When palladium at the coincidence-lattice interface of ruthenium (0001) with the nitrogen-terminated (111) face of TiN (one solute per 1.01 nm² of interface, lattice-matched at 16:13 surface cells with a 13.9° twist, mismatch strain of 0.3% and 0.3% taken up by TiN) is calculated with r²SCAN (remark: not checked against measurements; an idealized interface, with no sites tried inside the TiN), the free-surface segregation energy from a substitutional site in bulk Ru (negative if bound) (solute on the TiN fracture surface) is 0.49 eV.
We ran r²SCAN on substitutional Mo on the Si site at the Si-terminated CoSi2(111)/β-Si3N4(0001) coincidence interface (most favorable segregation site, 1 solute per 0.49 nm², supercell with 4:1 surface cells, rotation angle 0°, in-plane strains in Si3N4 of -1.2% and -1.2%) (remark: an idealized interface, with no sites tried inside the Si3N4) and found that its shortest Mo-Co distance from the solute is 2.31 Å, its shortest Mo-Si distance from the solute is 2.69 Å, its Bader charge of the Mo solute is 0.79 e and its Voronoi volume of the Mo solute is 14.0 Å³.
We ran r2SCAN+rVV10 on polar orthorhombic (Pca21) ZrO2 with Ba on 6.25% of the cation sites and Nb on 12.5% of the cation sites (stress-free, one quasi-random Zr26Nb4Ba2O64 cell, single domain, axis 1 the long one and 3 along the polarization as counted from fluorite) (remark: not checked against measurements) and found that its piezoelectric constant e33 is -1.60 C/m², its piezoelectric constant e31 is -2.43 C/m², its piezoelectric constant e32 is -2.56 C/m², its piezoelectric constant e15 is -0.35 C/m² and its piezoelectric constant e24 is 0.65 C/m².
When CH3CH2CH2CH adsorbed on Rh(100) is calculated with optB88-vdW//rev-vdW-DF2 (remark: the same calculation in rev-vdW-DF2 missed its lab check), the formation energy (against CH4(g) and H2(g)) is 2.17 eV.
We ran rev-vdW-DF2 on the reaction Al(CH3CH(CH2)CH3)(N(CH3)2)* → Al(CH3CH(CH2)CH3)* + N(CH3)2* on Al-terminated D023-ZrAl3(110) (remark: this method puts whole depositions too far uphill) and found that its reaction energy (each species adsorbed separately) is -0.02 eV.
When Sn-site Ag in rutile tin dioxide (P42/mnm) (charge -1, spin 1, about D2h symmetry, nucleus: Sn with 6 O at 2.06 to 2.07 Å, 5.86 Å from the atom with the most spin, mean of 12 alike) is calculated with PBEsol on HSE06 geometries (remark: the isotropic part lacks core polarization), the isotropic ¹¹⁹Sn hyperfine coupling a is -11.0 MHz and the axial ¹¹⁹Sn hyperfine coupling b (A∥ = a + 2b) is -0.18 MHz.
We ran HSE06 on Cr on Ga's site in zinc-blende GaP (F-43m) (charge 0, spin 3/2, about C3v symmetry, nucleus: Cr with 4 P at 2.36 to 2.38 Å, part of the defect and with the most spin) (remark: not checked against measurements) and found that its quadrupole coupling eQVzz/h of ⁵³Cr is 31.6 MHz and its field-gradient asymmetry η is 0.00.
We ran transition-state theory with Eckart tunneling on PBE0-D3(BJ)//ωB97X-D3(BJ) on the gas-phase addition Mo((CH3)3CN)2Cl2 + CH3OH → Mo((CH3)3CNH)((CH3)3CN)(CH3O)Cl2 (remark: not checked against measurements; may be far slower at low pressure) and found that its log10 of the rate constant in cm³ molecule⁻¹ s⁻¹ (100 °C, high-pressure limit) is -20.1, its log10 of the rate constant in cm³ molecule⁻¹ s⁻¹ (200 °C, high-pressure limit) is -19.1, its log10 of the rate constant in cm³ molecule⁻¹ s⁻¹ (300 °C, high-pressure limit) is -18.4 and its log10 of the rate constant in cm³ molecule⁻¹ s⁻¹ (400 °C, high-pressure limit) is -17.9.
We ran optB86b-vdW on r2SCAN geometries on Si-site Cd in tantalum disilicide (P6222) (chemical-potential range limited by precipitation of the pure elements or by vacancies forming spontaneously, without other compounds as competing phases) (remark: not checked against measurements) and found that its solution energy (Ta-rich, Cd from bulk Cd) is 1.31 eV and its solution energy (Si-rich, Cd from bulk Cd) is 1.99 eV.
We ran HSE06 ΔSCF on r2SCAN+rVV10 geometries on a surface Zn atom (bonded to 2 F and O, and to C of the adsorbate; 1.2 Å below the adsorbate-free surface's top heavy atom) beside reacted AlMe2Cl (split into C2H6Al (on F, O and Zn) and Cl (on Zn)) on fluorinated wurtzite ZnO(10-10) slab, 11.9 F per nm² (adsorbate coverage of 0.75 per nm²) (remark: its lab check passed, but had no case like this; the surface is metastable, as it has a lower form; other products may be lower) and found that its core-level Zn 2p3/2 binding-energy shift (relative to the substrate's own line) is 0.35 eV.
When the reaction Ni(CH2CHCH2)2* → Ni(CH2CHCH2)(CH2CHCH)* + H* on Ni-terminated δ-Ni2Si(100) (b < a < c) with 22.9 Ni per nm² preadsorbed (surface cell area 1.05 nm²) is calculated with rev-vdW-DF2 (remark: this method missed its lab check on clean surfaces' barriers; close to its periodic image, so may depend on the cell's size; an adsorbed state may be short-lived; the program warned about an electronic state), the activation barrier from the adsorbed reactant is 0.40 eV.
We ran r2SCAN+rVV10 on an unsupported (001) nanosheet comprising 6 cationic layers of m-HfO2 (P21/c) (bare 2×1 supercell of 53 Å² with 1 Y substituting for Hf and 1 interstitial H, dopants at mid-film) (remark: not checked against measurements) and found that its mean effective coordination number of Y is 6.8, its mean bond length of Y is 2.246 Å, its mean Bader charge of Y is 2.23 e, its shortest distance from Y to H is 2.61 Å and its mean change in the bond vectors far from the dopants is 0.02 Å.
When the gas-phase dissociative ionization e⁻ + SbCl2(NEt2) → SbCl(NEt2)⁺ + Cl + 2 e⁻ is calculated with PBE0-D3(BJ)//ωB97X-D3(BJ) (remark: not checked against measurements), the thermochemical threshold energy at 0 K is 10.10 eV.
We ran harmonic transition-state theory on optB88-vdW//rev-vdW-DF2 on the reaction TiBr4* → TiBr3* + Br* on Al-terminated γ-TiAl(110) precovered with 6.6 C2H5 per nm² (surface cell area 1.37 nm²) (remark: the same calculation in rev-vdW-DF2 missed its lab check on clean surfaces' barriers; the barrier may be too high, as the path starts above the reactants' lowest state; the surface itself rearranges; the layer rearranges into a higher form than its reference, and a lower one may exist; may include a further rebuilding of the surface; may be too fast, as any rise to the separated fragments isn't counted) and found that its log10 of the reaction probability per collision from the gas (300 °C, if the layer doesn't block it) is -16.1.
When F on O's site next to Sr on La's site in rhombohedral LaAlO3 (R-3c) (in its lowest form at each charge) is calculated with HSE06 (remark: rough, as the host's stress is far from linear; the supercell may bias an open shell's anisotropy; depends on the cell's size; not checked against measurements), the slope of the formation energy with tensile biaxial strain in the (001) plane (charge +1, Fermi level at the valence band top) is 169 meV/%, the slope of the formation energy with tensile strain under uniaxial stress along [100] (charge +1, Fermi level at the valence band top, minimum over orientations) is -28 meV/% and the slope of the formation energy with tensile strain under uniaxial stress along [100] (charge +1, Fermi level at the valence band top, maximum over orientations) is 97 meV/%.
We ran r2SCAN molecular dynamics on the recoil ejection of F from the surface of germanium (100) (clean p(2×2) asymmetric-dimer starting surface, HF uptake 4.7 nm⁻²) (outward normal impulse on an outermost fluorine atom bound to 1 surface germanium atom, 1.28 nm² simulation cell at 0 K) (remark: this method missed its lab check on differences between elements' cohesive energies) and found that its threshold recoil energy is 5.40 eV and its ratio of the threshold recoil energy to the frozen-atom removal energy is 1.04.